{"formula": "Ta(OEt)5 adsorbed on α-cristobalite SiO2(101) with 4.9 single silanols per nm²", "case": "coverage 0.61 per nm², intact", "xc": "RPBE-D3//r2SCAN+rVV10", "remark": "the same calculation in r2SCAN+rVV10 missed its lab check; counts from the monomer, though the vapour can be largely dimers", "ΔE_ads (negative means binding) [eV]": -1.27}